Computed values

compound & system & theory & remark & result \\
\hline
t-HfO$_2$ (001) slab in vacuum (P42/nmc, 6 cation layers) & indexed on a 3.6 × 3.6 × 5.2 Å cell, with 2 × (O replaced by 2 F) on each face per 25 Å² cell & r2SCAN on r2SCAN+rVV10 geometries & not checked against measurements; it may have no barrier to the lower form; only metastable & specific surface energy (mean of both faces, relative to the crystal and free HF and H2O at 0 K) -0.99 J/m2; energy with respect to the bulk monoclinic (P21/c) phase and isolated HF and H$_2$O molecules at 0 K -114.4 meV per cation; reaction energy relative to the bare film per O replaced by 2 F, consuming HF and releasing H$_2$O (negative if favorable) -1.964 eV; magnitude of the vacuum-level offset between the two faces 0.00 eV \\
free-standing (110) slab of polar orthorhombic (Pca21) Hf$_{0.5}$Zr$_{0.5}$O$_2$ with 3 cation layers & polar axis c, Hf and Zr in alternate planes, bare & r2SCAN on r2SCAN+rVV10 geometries & not checked against measurements; it may have no barrier to the lower form; only metastable & specific surface energy (mean of both faces) 1.94 J/m2; relative energy with the bulk monoclinic (P21/c) phase set to zero 1538.0 meV per cation; magnitude of the vacuum-level offset between the two faces 0.04 eV \\
t-ZrO$_2$ (110) slab in vacuum (P42/nmc, 6 cation layers) & indexed on a 3.6 × 3.6 × 5.2 Å cell, with 1 × (O replaced by 2 Cl) on each face per 26 Å² cell & LDA on r2SCAN+rVV10 geometries & not checked against measurements; it may have no barrier to the lower form; only metastable & specific surface energy (mean of both faces, relative to the crystal and free HCl and H2O at 0 K) 0.98 J/m2; energy with respect to the bulk monoclinic (P21/c) phase and isolated HCl and H$_2$O molecules at 0 K 325.6 meV per cation; reaction energy relative to the bare film per O replaced by 2 Cl, consuming HCl and releasing H$_2$O (negative if favorable) -1.928 eV; magnitude of the vacuum-level offset between the two faces 0.03 eV \\
a free-standing (001) film of 6 cation layers cut from brookite (Pbca) TiO2 & indexed on a 9.2 × 5.4 × 5.1 Å cell, with 2 × (O replaced by 2 F) on each face per 50 Å² cell & PBEsol on r2SCAN+rVV10 geometries & not checked against measurements & specific surface energy (mean of both faces, relative to the crystal and free HF and H2O at 0 K) -0.08 J/m2; reaction energy relative to the bare film per O replaced by 2 F, consuming HF and releasing H$_2$O (negative if favorable) -1.734 eV; magnitude of the vacuum-level offset between the two faces 0.22 eV \\